Simulation summary

r2SCAN+rVV10 run on Cd4TeSeS2 (I-42m), (102) surface, ending in Cd over Cd2TeSeS2, from the bulk band edges finished: ionization potential = 5.91 eV
r2SCAN run on beta-Ca3Al2N4, (110) face, top layer Ca, then N, from the bulk band edges finished: ionization potential = 3.22 eV
HSE06 run on triclinic C18H20CuN4O6 (P-1, No. 2), (1-11) face, top layer H, then OH4, from the bulk band edges finished: ionization potential = 6.63 eV
r2SCAN+rVV10 run on tetragonal MgCd4Te5 (I-4m2, No. 119), (100) face, top layer MgCd4Te5, then MgCd4Te5, from the bulk band edges finished: ionization potential = 5.63 eV
r2SCAN+rVV10 run on monoclinic titanium trisulfide (P21/m, No. 11), (10-1) face, top layer S, then 2 S, from the bulk band edges finished: ionization potential = 5.47 eV
HSE06 run on orthorhombic CuRhSnS4 (Imma, No. 74), (011) face, top layer Cu, then 4 S, from the bulk band edges finished: ionization potential = 6.75 eV
HSE06 run on tetragonal Ca4P2Te (I-42d, No. 122), (110) face, top layer half a plane of Te, then Ca, from the bulk band edges finished: ionization potential = 4.35 eV
r2SCAN+rVV10 run on tetragonal AgIn2AsS2 (I-4m2, No. 119), (116) face, top layer AgIn2AsS2, then AgIn2AsS2, from the bulk band edges finished: ionization potential = 5.41 eV
r2SCAN run on half-Heusler ScPdSb, (111) face, top layer Sb, then Pd, from the bulk band edges finished: ionization potential = 4.96 eV
HSE06 run on Ba2ZrVO6 (I4/mmm), (110) surface, ending in Ba2O2 over ZrVO4, from the bulk band edges finished: ionization potential = 3.24 eV
HSE06 run on monoclinic AgZnNiF6 (C2/c, No. 15), (10-2) face, top layer F, then 2 F, F, AgZnNi and 2 F, from the bulk band edges finished: ionization potential = 8.16 eV
HSE06 run on wurtzite-derived Zn3MoN4, (010) face, top layer Zn2N2, then ZnMoN, from the bulk band edges finished: ionization potential = 6.13 eV
HSE06 run on orthorhombic barium aluminate (P212121, No. 19), (101) face, top layer Ba4O4, then O, from the bulk band edges finished: ionization potential = 5.81 eV
HSE06 run on monoclinic Sr4Te3S (P2/c, No. 13), (121) face, top layer Sr, then Sr2Te3S, from the bulk band edges finished: ionization potential = 4.79 eV
r2SCAN+U run on rhombohedral MnSnF6 (R-3, No. 148), (01-12) face, top layer F, then 2 F, from the bulk band edges finished: ionization potential = 8.14 eV
HSE06 run on tetragonal BeCdSi2P4 (I-4, No. 82), (100) face, top layer 2 P, then BeCdSi2, from the bulk band edges finished: ionization potential = 5.83 eV
r2SCAN+U run on orthorhombic ZnFeAlO4 (Imma, No. 74), (110) face, top layer half a plane of Zn, then FeAlO4, from the bulk band edges finished: ionization potential = 5.77 eV
r2SCAN run on orthorhombic RuSbAs (Pmn21, No. 31), (010) face, top layer As, then Ru, from the bulk band edges finished: ionization potential = 5.31 eV
r2SCAN+rVV10 run on rhombohedral ZnAlSbTe (R3m, No. 160), (11-20) face, top layer ZnAlSbTe, then ZnAlSbTe, from the bulk band edges finished: ionization potential = 5.15 eV
r2SCAN run on rhombohedral molybdenum(VI) oxide (R3c, No. 161), (11-20) face, top layer half a plane of O, then half a plane of O and O, from the bulk band edges finished: ionization potential = 8.96 eV [measured: MoO3 (Pnma): ionisation energy = 9.5 eV]
r2SCAN run on half-Heusler VRuSb (F-43m, No. 216), (111) face, top layer V, then Ru, from the bulk band edges finished: ionization potential = 4.08 eV
HSE06 run on cubic Sr3BiN (Pm-3m, No. 221), (100) face, top layer half a plane of Sr2N, then SrBi, from the bulk band edges finished: ionization potential = 2.17 eV
HSE06 run on PtSnO4 (I41md), (211) surface, ending in O over Pt, O, O and Sn, from the bulk band edges finished: ionization potential = 7.42 eV
HSE06 run on orthorhombic KLiZnP2O7 (Pmc21, No. 26), (110) face, top layer half a plane of K, then 2 O, from the bulk band edges finished: ionization potential = 7.58 eV